Calculated properties

Calculations on neutral v_{Al} in GaAlO₃ [R32] (40-atom host supercell) with GGA-PBEsol yield a net spin magnetic moment per cell of 3 μ_B and a maximum site-projected spin moment of 0.324 μ_B. Calculations on Zr substituting for Al (next to 2 Br, 1 Cl and 1 P) in Al2PCl2Br [P2/m] (1 in 8) with r2SCAN+D3(BJ) yield a net spin magnetic moment per cell of 1 μ_B and a maximum site-projected spin moment of 0.433 μ_B. With r²SCAN, we obtain for Se_{N} in AlN (aluminum nitride) [F4̄3m] (substitution level 1/16) (remark: doubtful) a net spin magnetic moment per cell of 0.343 μ_B and a maximum site-projected spin moment of 0.007 μ_B. With GGA-PBEsol, we obtain for Sb_{Zn} in Mg₂ZnO₃ [P3̄m1] (substitution level 1/6) (remark: doubtful) a net spin magnetic moment per cell of 0.124 μ_B and a maximum site-projected spin moment of 0.008 μ_B. With r2SCAN+rVV10, we obtain for N substituting for O (site 16 of 16) in Ba3SrMo4O16 [P1] (1 in 32) a net spin magnetic moment per cell of 1 μ_B and a maximum site-projected spin moment of 0.555 μ_B. Calculations on neutral Se_{W} (site 2 of 3) in W₃MoSSe₇ [P3m1] (36-atom host supercell) with PBE+D3(BJ) yield a net spin magnetic moment per cell of 0.071 μ_B and a maximum site-projected spin moment of 0.023 μ_B. Calculations on Si_{Bi} in a sheet of Bi₂Te₃ (bismuth telluride) (7.14% Si-doped) with GGA-PBE yield a net spin magnetic moment per cell of 0.984 μ_B and a maximum site-projected spin moment of 0.157 μ_B. Calculations on P_{C} in cubic diamond (carbon) (substitution level 1/54) with GGA-PBE (remark: doubtful) yield a net spin magnetic moment per cell of 0.097 μ_B and a maximum site-projected spin moment of 0.009 μ_B.